First-principles data

Within DFT (LDA), YbAs in Fm-3m (remark: without LO-TO splitting) is found to have a highest-frequency Γ mode without LO–TO splitting of 179 1/cm.